First-principles data

When fcc Cu(111) with one substitutional Sn atom per cell in its top layer (89 Å² surface cell) is calculated with r²SCAN, the average interfacial Cu-Sn bond length (added atoms to substrate) is 2.76 Å.